Calculated properties

When Mo₄ErK₅O₁₆ (C2/c) is calculated with r²SCAN, the B_0 is 38 GPa. We ran r²SCAN+rVV10 on LaAgTe2 (P21/c) and found that its B_0 is 47 GPa. When NaC (Immm) is calculated with r²SCAN+rVV10, the heat of formation is 0.0 eV/atom. In experiments on Na2C2 (I41/acd), the formation enthalpy is 4.1 kcal/mol. When Sn₂NaK₃O₆ (C2/m) is calculated with HSE, the magnetization M is 0.0 μB per atom. We ran r²SCAN on HeY₈P₈ (F4̄3m) (non-spin-polarized) and found that its volume per atom is 22 A^3/atom. We ran HSEsol on Mg11Hg4SnTe16 (P-4m2) and found that its volume per atom is 34 A^3/atom. When In₃Zr₆C₄ (P6₃/mmc) is calculated with r²SCAN, the magnetization M is 0.0 μB per atom. We ran r²SCAN+rVV10 on MgYLa₂SiN₅ (P1̄) and found that its B_0 is 140 GPa.